Computed values

V_O+H near the SiO₂/4H-SiC polar-face interfaces, in a-SiO₂ 5.0 Å from interface 1, the Si-face 4H-SiC(0001)/a-SiO₂ interface by r2SCAN meta-GGA (remark: one site in one model; shallow levels aren't counted) → stable charge with the Fermi level at the VBM of 4H-SiC 1 e, stable charge with the Fermi level at the CBM of 4H-SiC 0.00 e
carbon interstitial (C_i) in the vicinity of the Al₂O₃–4H-SiC(0001) interface, 4.0 Å past interface 2 into amorphous Al₂O₃ on the 4H-SiC(0001̄) C face, bonds to 1 Al and 2 O when charged +2, to 5 Al when charged -4 by TASK (remark: one site in one model; shallow levels aren't counted; includes a wider rearrangement of the stack; the defect moves or rebonds away from this site; its depth differs with its charge) → stable charge with the Fermi level at the VBM of 4H-SiC 2 e, stable charge with the Fermi level at the CBM of 4H-SiC -4 e